First-principles data

Q: What does r2SCAN molecular dynamics give for one impact of a neutral 50 eV Ar atom on bare TiN(100) (incident along the normal, on a line that passes 0.63 Å from N at the top and 1.49 Å from Ti 0.2 Å below the top, slab at 0 K, at the moment of the greatest force on the projectile) (remark: one trajectory, not a mean)?
A: The force felt by the impacting particle is 28.2 eV/Å, the distance between the projectile and the nearest N atom is 1.48 Å, the projectile depth below the topmost host atom (negative if above) is -0.47 Å and the kinetic energy (KE) of the impinging particle is 17.54 eV.

Task: estimate the r2SCAN molecular dynamics result for one impact of a neutral 25 eV C atom on pristine monoclinic HfO2(-111) (normal incidence, impact line 0.80 Å from an O atom 1.2 Å below the top and 1.59 Å from a Hf atom 1.2 Å below the top, slab at 0 K, at peak force on the projectile) (remark: one trajectory, not a mean).
Answer: force felt by the impacting particle 44.1 eV/Å, distance between the projectile and the nearest O atom 0.99 Å and projectile depth below the topmost host atom (negative if above) 0.69 Å

Task: estimate the r2SCAN molecular dynamics result for one impact of a neutral 5 eV F atom on (100)-oriented silicon with 13.5 × 10¹⁴ fluorine atoms/cm² added to its bare p(2×2) asymmetric-dimer surface (incidence along the normal, impact parameter b = 1.30 Å to F at height 0.8 Å above the top and b = 1.50 Å to F at height 0.6 Å above the top, aimed 0.1 Å from the highest Si atom, slab at 0 K, at maximum projectile force) (remark: one trajectory, not a mean).
Answer: force felt by the impacting particle 25.5 eV/Å, distance between the projectile and the nearest Si atom 1.31 Å and projectile depth below the topmost host atom (negative if above) -1.47 Å

Q: What does r2SCAN molecular dynamics give for one impact of a neutral 25 eV Kr atom on freestanding monolayer h-BN (incident along the normal, on a line that passes 0.71 Å from B at the top and 0.73 Å from N at the top, slab at 0 K, at the moment of the greatest force on the projectile) (remark: one trajectory, not a mean)?
A: The force felt by the impacting particle is 19.3 eV/Å, the distance between the projectile and the nearest B atom is 1.73 Å, the projectile depth below the topmost host atom (negative if above) is -1.33 Å and the kinetic energy (KE) of the impinging particle is 10.82 eV.